Simulation summary

reaction SiH2OC(CH3)(CHC(CH3)(O))* → acac* + SiH2* on Ni/Si-terminated NiSi(010) (axes b < a < c), acac: acetylacetonate / rev-vdW-DF2 / O-Si distance in the transition state (breaking bond): 2.44 Å / magnitude of the transition state's imaginary frequency (rigid slab): 100 cm-1 / net Bader charge on the adsorbate in the transition state: -1.99 e / zero-point correction to the forward barrier: -0.02 eV
β-trisilicon tetranitride (space group P6₃/m), La_Si, net charge -1, off-centre La in the optimised geometry, akin to an interstitial with an adjacent vacancy / HSE06 (remark: its small supercell probably lowers the symmetry) / distance from La to N (the 5th nearest N among the neighbors of La and of its starting site): 4.00 Å / stretching force constant between La and N (the 5th nearest N among the neighbors of La and of its starting site): -0.6 eV/Å²
midpoint of the 1/6[112̄](111) slip path in a random fcc Au₀.₉₁₇Ni₀.₀₈₃ alloy, neglecting segregation / r2SCAN (remark: rough) / expansion normal to the fault: 0.09 Å
gas-phase dissociation CH2OMe → HCHO + CH3, parent molecule: methoxymethyl radical / ωB97M-V//ωB97X-D3(BJ) (remark: not checked against measurements) / bond dissociation energy at 0 K: 0.39 eV
surface reaction cyclo[CCCHCHCHCH](a) → CHCHCHCHCC(a) on the Mo(111) facet / rev-vdW-DF2 (remark: this method missed its lab check) / activation barrier from the adsorbed reactant: 0.65 eV
RhOBr + Br channel of gas-phase RhOBr₂ dissociation / CCSD(T)//ωB97X-D3(BJ) (remark: not checked against measurements; some of this molecule's thresholds have a large triples correction) / bond dissociation energy at 0 K: 2.46 eV
dissociative attachment process e + MnO₂ → O + MnO⁻ in the gas phase / CCSD(T)//ωB97X-D3(BJ) (remark: not checked against measurements; some of this molecule's thresholds have a large triples correction; spin-contaminated) / thermochemical threshold energy at 0 K: 3.07 eV
coherent epitaxial Mo layer on clean c-TaN(100), 1 ML thick / r2SCAN+rVV10 (remark: depends on the slab's thickness, as the crystal is unstable; a soft, vacancy-free slab, unlike the real crystal; the slab's layers can slide, which moves energies by 0.2 eV) / work function: 4.12 eV / shortest distance from the first layer to substrate N: 2.07 Å / Bader charge per atom of the first layer: 0.10 e / magnitude of the top layer's Hirshfeld spin moment per atom: 0.73 μB / top layer's d-band centre relative to the Fermi level: -0.03 eV